Computed values

CsTl2IF2 [P21/m]
functional: r²SCAN+rVV10 shifted to the HSE06 gap
RI at 589 nm (along b): 2.04
RI at 589 nm (vibration direction 37° from a): 2.08
refractive index n for 589 nm light polarised at 47° to the c axis: 2.18